DFT results

reaction HfCp(NH)* + H* → Hf(NH)* + CpH* on Hf/N-terminated HfN(100) by harmonic transition-state theory on optB88-vdW//rev-vdW-DF2 (remark: the same calculation in rev-vdW-DF2 missed its lab check on barriers; the saddle is only one stage's, and another may be higher; DFT didn't follow the whole path) → log10 of the forward rate constant in s⁻¹ (200 °C, per site at unit coverages) -8.4, log10 of the forward rate constant in s⁻¹ (300 °C, per site at unit coverages) -4.9, log10 of the forward rate constant in s⁻¹ (400 °C, per site at unit coverages) -2.4, log10 of the backward rate constant in s⁻¹ (300 °C, per site at unit coverages) 10.1